{"formula": "rhombohedral Zn₁₆AgMg₂", "sg": "R3m", "xc": "r²SCAN", "ratio of absorption cross-section to particle volume for a small sphere suspended in water at wavelengths of 400 to 700 nm [μm²/μm³]": 6.8, "ratio of absorption cross-section to particle volume for a small sphere suspended in water at wavelengths of 700 to 1350 nm [μm²/μm³]": 2.4}